DFT results

Rb2TlInO4 [P2/m], biaxially strained by +1% in the (010) plane by r²SCAN+D3(BJ)-ATM -> total energy per atom referenced to zero strain 1.592 meV atom⁻¹, avg. in-plane stress (+ = tension) 1.573 GPa
Zr2InN [R-3m] by rev-vdW-DF2 -> DOS near E_F (about ±0.2 eV) 0.439 states/eV per atom, Fermi-surface average of v_F 3.757 10⁵ m/s